r2SCAN+rVV10 gives the reaction Hf(dmae)* + 3 F* → Hf vacancy + HfF3(dmae)(g) (dmae = 2-dimethylaminoethoxide) at a top Hf atom (originally bonded to already come out onto the surface, 6.3 Å from its site, and has 6 F) on F-covered monoclinic HfO2(-111), 18.3 F atoms/nm² (rebuilt surface, 1.31 nm² simulation cell) (remark: not checked against measurements; the surface has many rebuilt forms, and lower ones may exist; the surface is metastable, as it has a lower form) a desorption energy of the etch product of 3.35 eV. ωB97M-V//r2SCAN+rVV10 gives the reaction Al(dmae)2* + F* → Al vacancy + AlF(dmae)2(g) (dmae = 2-dimethylaminoethoxide) at a top Al atom (originally bonded to 6 F) on α-AlF3(01-12) at its sixfold-coordinated site (simulation cell with a 1.92 nm² cross-section parallel to the surface) (remark: not checked against measurements; crowded by its periodic images) a desorption energy of the etch product of 5.85 eV. HSE06-D3(BJ)//r2SCAN+rVV10 gives the reaction Al(OH)3* → Al vacancy + Al(OH)3(g) at a top Al atom (originally bonded to 3 O and 3 F) on fluorinated alpha-Al2O3(0001), 15.3 F/nm² (simulation cell with a 1.37 nm² cross-section parallel to the surface) (remark: not checked against measurements) a desorption energy of the etch product of 5.26 eV.